Calculated properties

With DFT-LDA, we obtain for the (100) face of orthorhombic Ga$_3$In$_2$N$_2$As$_3$ (Imm2) (7.8 Å film) an EA of 4.75 eV.
With DFT (PBE), we obtain for the (11$\bar{2}$0) face of rhombohedral CeBaO$_2$F$_2$ (R3m) (4.1 Å film) an EA of 3.02 eV.
With DFT (PBE), we obtain for a sheet of YOI an EA of 2.68 eV.
With DFT (PBEsol), we obtain for the (11$\bar{2}$0) face of trigonal NiTeSe (P3m1) (3.7 Å film) an EA of 4.33 eV.
With BLYP, we obtain for the (100) face of monoclinic NbCoO$_4$ (C2/m) (17.3 Å film) (remark: doubtful: the cells may differ in a second way, such as a distortion that only some of them made, so their differences needn't come from the stated change) an EA of 7.50 eV.
When GaAs (F-43m) is measured, the electron affinity is 4.05 eV. Calculations on the (11$\bar{2}$0) face of wurtzite GaAs (P6$_3$mc) (12.0 Å film) with DFT (PBEsol) yield an EA of 3.93 eV.
With DFT (PBE), we obtain for a sheet of Bi3SbSe3Te3 (remark: doubtful) an EA of 4.77 eV.
With DFT (PBE), we obtain for the (100) face of tetragonal ZrHfSr$_2$O$_6$ (I4/m) (11.6 Å film) an EA of 2.07 eV.
Calculations on the (11$\bar{2}$0) face of rhombohedral ordered Sn$_{0.5}$Ge$_{0.25}$Si$_{0.25}$ (R3m) (6.4 Å film, hydrogen-capped) with DFT (PBEsol) yield an EA of 3.68 eV.
With DFT-LDA, we obtain for a sheet of MoSSe (P3m1) (2 layers) an EA of 4.81 eV.
Measurements on Te (hexagonal, P3121) find an electron affinity of 4.44 eV. With SCAN, we obtain for the (0001) face of trigonal Te (P3$_1$21) (6.0 Å film) an EA of 5.25 eV.
With PBE+U, we obtain for the (010) face of orthorhombic TiSiO$_4$ (Cmmm) (12.5 Å film) an EA of 5.96 eV.